| formula | symmetry | method | result |
|---|---|---|---|
| Pt2Mg5La | Immm | DFT (r2SCAN) | interband ε2 at 0.5 eV 86; interband ε2 at 0.75 eV 62; interband ε2 at 1 eV 39; interband ε2 at 1.25 eV 24; interband ε2 at 1.5 eV 20; interband ε2 at 2 eV 11 |
| Ba3Sb | Pnma | r2SCAN+rVV10 | B0 16 GPa |